Simulation summary

## ordered BiI0.5Br0.5 (C2/m, no. 12)
HSE06 with spin-orbit coupling results
HSE06 band gap reduction due to spin-orbit coupling: 1.06 eV